Calculated properties

Task: estimate the ωB97X-D3(BJ) result for a reaction intermediate for the protolytic cleavage PtF6 + HBr → PtBrF5 + HF (gas phase) (triplet, whose only reacting bonds are the old Pt-F and the new H-F).
Answer: entropy at 298 K and 1 bar relative to the separated reactants -99.9 J/(mol K), F-Br distance (shorter additional bond between the two reactants) 2.29 Å, F-Br Mayer bond order (shorter additional bond between the two reactants) 0.36, F-Br distance (longer additional bond between the two reactants) 2.31 Å, F-Br Mayer bond order (longer additional bond between the two reactants) 0.34 and total Hirshfeld charge on the first reactant's atoms -0.56 e

Q: What does ωB97X-D3(BJ) (ωB97X-V for some structures) give for the reactant complex of the gas-phase ligand exchange NiH(tmeda)Cl + BH3 → NiH2(tmeda) + BH2Cl (triplet; tmeda: tetramethylethylenediamine) (remark: a ground state's spin is unsure)?
A: The entropy at 298 K and 1 bar relative to the separated reactants is -154.4 J/(mol K).